Computed values

Formula, Space group, Case, Functional, Remark, Result
hafnon (HfO4Si), -, "Hf vacancy paired with a Si antisite on the Hf site, charge -1, spin 1/2, about C1 symmetry", r2SCAN on HSE06 geometries, -, net spin on all the Hf atoms -0.01 electrons; net spin on all the O atoms 1.02 electrons; net spin on all the Si atoms -0.01 electrons
monoclinic HfO2, P21/c, "Mg on Hf's site next to Nb on Hf's site, charge 0, spin 1/2, about C1 symmetry", r2SCAN on HSE06 geometries, this charge is never the stable one, net spin on all the Hf atoms -0.03 electrons; net spin on all the Mg atoms 0.00 electrons; net spin on all the Nb atoms 0.00 electrons; net spin on all the O atoms 1.04 electrons
HfO4Zr, Pc, "W-for-Hf substitution paired with a La-for-Zr substitution, polar orthorhombic phase, Hf and Zr in alternate (001) planes, charge -1, spin 1, about C1 symmetry", HSE, -, net spin on all the Hf atoms 0.02 electrons; net spin on all the La atoms 0.01 electrons; net spin on all the O atoms 0.42 electrons; net spin on all the W atoms 1.50 electrons; net spin on all the Zr atoms 0.05 electrons